First-principles data

At the rev-vdW-DF2 level, W$_{2}$Zr$_{2}$S$_{5}$Se$_{3}$ (No. 156) shows a D(E) averaged from about 0.4 eV below to about 0.4 eV above E$_{F}$ of 0.267 states/eV per atom.
According to r2SCAN, In (No. 221) has a D(E) averaged from about 0.4 eV below to about 0.4 eV above E$_{F}$ of 0.529 states/eV per atom.